DFT-r2SCAN gives CsTa14Nb4W16S4 (P4/mmm) an E_form of -0.3 eV atom⁻¹.